Computed values

Formula	Space group	System	Functional	Remark	Result
monoclinic HfO₂, space group P21/c, with Sc on 12.5% and Mo on 6.25% of cation sites	-	fully relaxed Hf₂₆Sc₄Mo₂O₆₄ supercell, one special quasi-random structure	r2SCAN meta-GGA	-	mean static permittivity (at fixed strain) 19.4; lowest principal static permittivity (at fixed strain) 15.5; middle principal static permittivity (at fixed strain) 20.1; highest principal static permittivity (at fixed strain) 22.5
amorphous In-Ga oxide (In:Ga = 1:2)	-	O atom (bonded to 3 Ga at 1.85 to 2.02 Å), defect-free, quenched sample 7	r2SCAN meta-GGA	such values missed their lab check; a learned potential made the glass	quadrupole coupling C_Q of ¹⁷O 6.20 MHz; field-gradient asymmetry η 0.10
NbN	Fm3̄m, No. 225	compressed along the [100] axis, cell otherwise free to relax	GGA-PBEsol	in r2SCAN the structure is unstable, or nearly so, even before it's strained	true compressive stress (at 24% compressive strain) 454.5 GPa; true compressive stress (at 26% compressive strain) 464.3 GPa; true compressive stress (at 28% compressive strain) 463.4 GPa; true compressive stress (at 30% compressive strain) 464.5 GPa
a-InGaO (In:Ga = 1:1)	-	O atom (bonded to 1 In and 2 Ga; 2.67 Å from the defect) at an O vacancy with one H 2.1 Å away (charge -1; as H on metal; the missing O was bonded to 2 In and 1 Ga; the metals nearest to the vacant site are Ga at 1.6 Å, In at 2.0 Å, In at 2.2 Å, In at 3.7 Å and Ga at 3.7 Å)	r2SCAN meta-GGA	not checked against measurements; a learned potential made the glass; it may ionize in a larger cell; metals trap two of the electrons, and in HSE06 such forms are almost never as stable as charge +1; without the cell's charged background, about 0.2 eV higher per unit of positive charge; with the core hole its sign may differ	initial-state O 1s binding-energy shift (relative to its element's mean in the defect-free film) -0.34 eV; initial-state O 1s binding-energy shift (relative to the same atom without the defect) -0.30 eV
OH-terminated α-cristobalite SiO₂(101) with 4.9 single Si-OH groups per nm²	-	band of the antisymmetric deformation of CH3 bonded to Si (6 modes per cell) at the reacting site before the step O-SiMe3* + BCl3 → O-BCl2* + SiMe3Cl (earlier: SiMe3(NMe2) binds at O-H and loses NMe2 as HNMe2), cell area 1.6 nm²	r²SCAN+rVV10	such values missed their lab check in r2SCAN+rVV10	harmonic wavenumber of the band's lowest mode 1434 cm-1; harmonic wavenumber of the band's highest mode 1465 cm-1; harmonic wavenumber (as seen by a field normal to the surface) 1460 cm-1; harmonic wavenumber (as seen by a field parallel to the surface) 1449 cm-1
a-GaZnO (Ga:Zn = 1:1)	-	O atom (bonded to 2 Ga and 1 Zn; 3.21 Å from the defect) at an O vacancy with one H 3.9 Å away (charge -1; as H on metal; the missing O was bonded to 3 Ga; the metals nearest to the vacant site are Ga at 1.3 Å, Ga at 1.5 Å, Zn at 1.8 Å, Zn at 3.2 Å and Zn at 3.3 Å)	LAK on r²SCAN geometries	such values missed their lab check; a learned potential made the glass; metals trap two of the electrons	quadrupole coupling C_Q of ¹⁷O 5.44 MHz
a-InGaO (In:Ga = 1:5)	-	O atom (neighbours Ga at 1.80 Å (which has 4 O), Ga at 1.95 Å (5 O), Ga at 2.12 Å (4 O); 2.65 Å from the defect) at an O vacancy holding one H (charge 0; as H on metal; the missing O was bonded to 1 In and 2 Ga; nearest metals Ga at 1.8 Å, Ga at 2.2 Å, In at 2.2 Å, Ga at 2.9 Å and Ga at 3.3 Å)	HSE06 on r²SCAN geometries	not checked against measurements; a learned potential made the glass; it may ionize in a larger cell; this form is never the stable one in HSE06	isotropic ¹⁷O hyperfine coupling -34.2 MHz; principal ¹⁷O hyperfine value (smallest in size) -26.7 MHz; principal ¹⁷O hyperfine value (middle in size) -26.9 MHz; principal ¹⁷O hyperfine value (largest in size) -48.9 MHz
reaction Rh(cod)(Cp)* → Rh(cod)* + (Cp)* on Rh(211) precovered with 7.9 O per nm²	-	1.78 nm² cell, cod: 1,5-cyclooctadiene	harmonic transition-state theory on optB88-vdW//rev-vdW-DF2	the same calculation in rev-vdW-DF2 missed its lab check on clean surfaces' barriers; the layer rearranges into a higher form than its reference, and a lower one may exist; may be too fast, as any rise to the separated fragments isn't counted	log10 of the reaction probability per collision from the gas (300 °C, if the layer doesn't block it) 0.0
gaseous GeF(hmds)	-	name: (bis(trimethylsilyl)amido)fluorogermanium	binary-encounter-Bethe (BEB) theory on Hartree-Fock orbitals with an ωB97M-V threshold	not checked against measurements	electron energy at the peak of the ionization cross section 74 eV
dissociation of adsorbed AlF₂ into adsorbed AlF and F on the Al/Ru-terminated RuAl(110) surface	-	-	r²SCAN+rVV10//rev-vdW-DF2	the same calculation in rev-vdW-DF2 missed its lab check; the slab's lower magnetic state isn't used; the top lies below the separated reactants or products	activation barrier from the adsorbed reactant 0.42 eV
addition reaction RuOF₄ + HF → Ru(OH)F₅ in the gas phase	-	-	r²SCAN-D4//ωB97X-D3(BJ)	not checked against measurements; spin-contaminated	activation enthalpy at 298 K (from separated reactants, triplet path) 83.3 kJ/mol
Ta₂N	P3̄1m, No. 162	C in an interstitial position, most stable site, C taken from diamond	PBEsol on rescaled r²SCAN geometries	not checked against measurements; the lowest interstitial has a host atom off its site, which may take a high barrier to reach; in the undisturbed crystal it would dissolve less, bind to vacancies more strongly and perhaps move faster	solution energy (without zero-point energy) -0.30 eV
m-ZrO₂	-	Si incorporated on the Zr sublattice next to Y incorporated on the Zr sublattice, charge 0, spin 1/2, about C1 symmetry, nucleus: Zr with 7 O at 2.05 to 2.27 Å, 2.27 Å from the atom with the most spin	r²SCAN on HSE06 geometries	a lower, rearranged state exists	quadrupole coupling eQVzz/h of ⁹¹Zr -26.7 MHz; net spin on the atom (in its Voronoi cell) -0.006 electrons
β-Si₃N₄	-	C incorporated on the N sublattice next to H in an interstitial position, N site type: 3 × Si at mean 1.74 Å, spin polarization 1 μB at q = -1 and 0 μB at q = -2, metastable minimum used for q = -2	HISS	one charge is never the lowest (negative U); the pair isn't bound at some charges; such values missed their lab check	vertical photoionization energy (electron release from charge -2) 2.64 eV; vertical emission energy if radiative (hole capture at charge -2) 3.99 eV
NiCl* → Ni* + Cl* on Al-terminated Ni₂Al₃(101̄1)	-	-	harmonic transition-state theory on r²SCAN+rVV10//rev-vdW-DF2	the same calculation in rev-vdW-DF2 missed its lab check on barriers	log10 of the forward rate constant in s⁻¹ (200 °C) 7.8; log10 of the forward rate constant in s⁻¹ (300 °C) 8.6; log10 of the forward rate constant in s⁻¹ (400 °C) 9.2; log10 of the backward rate constant in s⁻¹ (300 °C, per site at unit coverages) 11.0
HfZrO₄	Pc, No. 7	Si incorporated on the Hf sublattice next to Sr incorporated on the Hf sublattice, polar orthorhombic phase, Hf and Zr in alternate (001) planes, charge -1, spin 1/2, about C1 symmetry, nucleus: Zr with 7 O at 2.05 to 2.27 Å, 2.27 Å from the atom with the most spin	r²SCAN on HSE06 geometries	this charge is never the stable one	quadrupole coupling eQVzz/h of ⁹¹Zr -43.7 MHz; net spin on the atom (in its Voronoi cell) -0.011 electrons